ordered Hf0.5Zr1.5Pt [P4mm, #99] / r2SCAN+rVV10 / N(E) within ~0.2 eV of EF 0.481 states/eV per atom